Computed values

When molybdenum dinitride (P-6m2) (-3% biaxial strain in the (0001) plane, other dimensions held) is calculated with PET-MAD-S 1.6 (machine-learned potential) (remark: without LO-TO splitting), the highest phonon wavenumber at q = 0 (without LO–TO splitting) is 1553 1/cm.

When GaYO3 (R-3c) is calculated with HSE06, the average electron effective mass is 0.49 m₀.

We ran r2SCAN on Be2ZnSe3 (Cc) and found that its ε(0) is 8.3.

We ran HSE06 on TaBiSnBaO6 (Cm) and found that its calculated minimum direct band gap is 3.567 eV.

We ran r2SCAN on AlW2Sb3 (P-4m2) and found that its atomic volume is 19.6 A^3/atom.

When PbCs2GeBr6 (R-3) (at 3 GPa) is calculated with HSE06, the calculated band gap is 1.37 eV.

We ran PBEsol on molybdenum tetraphosphide (C2/m) and found that its DOS within ~0.2 eV of EF is 0.335 states/eV per atom, its isotropically averaged Drude plasma energy is 2.948 eV and its ρ0λ averaged over transport directions is 24.19 10⁻¹⁶ Ω m².

When CdNa2GeS4 (I-4) is calculated with r2SCAN (remark: without LO-TO splitting), the highest phonon wavenumber at q = 0 (without LO–TO splitting) is 386 1/cm.

When Ti2HgZnO6 (R3) is calculated with CAM-B3LYP, the calculated band gap is 7.13 eV.

We ran rVV10 on LaH2Br (R-3m) (at 1.5 GPa) and found that its lowest q = 0 optical phonon frequency ν_opt (minus sign if imaginary) is 46.45 1/cm.

We ran r2SCAN on Mn2SrAs2 (P-3m1) (on the lattice of SrMn2P2) (remark: doubtful: it relaxed to a cell whose proportions differ from the given one's by over 8%) and found that its net magnetization is 1.93 μB per atom.

When CdZnSSe (Cm) is calculated with PET-OMat-S+D3(BJ) (machine-learned potential), the atomic volume is 23.9 A^3/atom.

We ran HSE06 on CaC2N2Se2 (C2/c) (+3.6% uniaxial strain along [010], other dimensions held) and found that its calculated band gap is 4.05 eV.

We ran PBEsol on ScGaLi2O4 (P2/m) and found that its GH is 72.42 GPa, its VRH Young's modulus is 181.3 GPa, its VRH Poisson's ratio is 0.252, its longitudinal sound velocity vl (polycrystalline) is 7.172 km s⁻¹ and its vt (polycrystal) is 4.133 km s⁻¹.

We ran PBEsol on AgCu3Cl4 (I-42m) (+1.6% biaxial strain in the (001) plane, other dimensions held) and found that its E_strained − E_unstrained is 3.563 meV per atom and its mean biaxial stress (tension positive) is 1.717 GPa.

When ZnMgLi2As2 (P-4m2) is calculated with mBJ (remark: doubtful), the average electron effective mass is 0.37 m₀.